First-principles data

[r2SCAN+rVV10] BaNiGe (space group Pnma): E_form = -0.6 eV per atom
[r2SCAN+rVV10] GdNiZnGa3 (space group Cmcm): E_form = -0.5 eV per atom